compound	symmetry	system	expt.	functional	remark	result
monoclinic WNbSe3Te	Pm	P substituting for Se (site 4 of 6), dopant: P, 8.33%	-	vdW-DF-C09	-	electronic density of states near the Fermi level (within about 0.4 eV) 0.413 states/eV per atom
TaHf3S3Se5	-	Cl substituting for S (site 3 of 3) in a sheet, dopant: Cl, 11.1%	-	LDA	doubtful: the cells may differ in a second way, such as a distortion that only some of them made, so their differences needn't come from the stated change	electron work function 5.33 eV
cubic Na4KCs3Se4	P-43m	-	-	r²SCAN	-	formation energy -1.11 eV per atom
monoclinic Ni4Fe	C2/m	-	-	MACE-MPA-0 (machine-learned potential)	-	isotropic shear modulus μ (Hill approximation) 89.55 GPa; Hill-averaged Young's modulus 233.2 GPa
triclinic SnGe3Si8	P1	B substituting for Si (site 2 of 8), on 1 of 16 sublattice sites	-	r²SCAN	-	cell parameter a 3.861 angstrom; length of lattice vector b 6.464 angstrom; unit cell dimension c 10.29 angstrom; doped-site bond distance d_avg, averaged over the 4 nearest neighbours 2.118 angstrom; lattice volume change on a per-atom basis -3.565 %
tetragonal Zn2MgS2Se	I-4m2	(100) surface plane, 6.0 Å slab	-	PBE+D3(BJ)	-	conduction band minimum below the vacuum level 3.59 eV
Cs2Se3	Cmc21	(100) surface, 8.1 Å film	-	GGA-PBE	-	mean distance to the closest neighbouring atom 2.873 angstrom; z_max − z_min of the slab's atomic positions 7.420 angstrom; minimum distance between any two atoms 2.377 angstrom
Pt3Te2SSe3	-	nanosheet	-	GGA-PBEsol	doubtful	ionization energy 5.21 eV
omega-Ti	-	(0001) surface plane, 12.1 Å slab	Ti (hcp, P63/mmc): work function 4.45 eV ((0001) face)	GGA-PBEsol	-	electron work function 3.40 eV
In2Ga4P3Sb3	Pmm2	Mg substituting for Ga (next to 4 Sb), 1 in 8	-	WC	-	electronic density of states near the Fermi level (within about 0.4 eV) 0.114 states/eV per atom
monoclinic ZrHf4Se10	C2/m	-	-	LAK	-	harmonic average of the effective mass of holes over crystal directions 0.557 m_e
Ba2LiOsO6	Fm-3m	(110) surface, 11.4 Å film	-	GGA-PBEsol	-	surface energy 0.68 J/m2
rhombohedral In2SeS	R3m	nanosheet, 3 layers thick	-	r2SCAN+D3(BJ)	doubtful	ionization energy 6.15 eV
TiAu	-	(110) film, about 7 Å thick	-	GGA-PBE	-	electronic density of states near the Fermi level (within about 0.2 eV) 1.010 states/eV per atom; near-E_F spin polarization 30.67 %; highest spin magnetic moment among all atomic sites 0.747 μ_B
LiLu4AlSe8	F-43m	neutral Se vacancy (next to 1 Al), 28-atom cell	-	GGA-PBEsol	-	maximum atomic displacement in the host lattice 0.452 angstrom
trigonal Be2HgCdS4	P3m1	(11-20) surface plane, 3.7 Å slab	-	PBE+D3(BJ)	-	ionization energy 5.98 eV
monoclinic Hg5CdSe3S3	Pm	-	-	GGA-PBE	-	average volume per atom 28.6 Å3/atom
tetragonal Pb2SSe	P4/mmm	(110) surface plane, 12.0 Å slab	-	LAK	doubtful: it includes the strain energy of another functional's geometry	surface energy 0.17 J/m2
trigonal Cd8S4Te3Se	P3m1	-	-	Stillinger-Weber (force field)	-	elastic stiffness c44 27.40 GPa; Γ-point frequency of the computational cell's topmost phonon branch 351.4 cm-1; Cd2SSe–Cd2STe mixing energy (P3m1 endmembers as reference) 1.825 meV/atom; ν_H 0.265; longitudinal sound velocity v_l (polycrystalline) 4.051 km/s; v_t (polycrystal) 2.290 km/s
ZrHf3Se8	-	nanosheet	-	GGA-PBEsol	-	conduction band minimum below the vacuum level 5.07 eV
Ti3Nb2N5	I4/mmm	(110) surface, 8.6 Å film	-	GGA-PBE	-	electronic density of states near the Fermi level (within about 0.2 eV) 0.403 states/eV per atom
umangite (Cu3Se2)	-	(100) surface plane, 9.4 Å slab	-	GGA-PBEsol	-	electron work function 5.51 eV
corundum-type Ga2O3	-	(0001) surface plane, 9.0 Å slab	-	GGA-PBEsol	-	ionization energy 6.94 eV
tetragonal TaCrO4	I41md	(110) surface plane, 7.0 Å slab	-	r2SCAN+rVV10	-	ionization energy 6.84 eV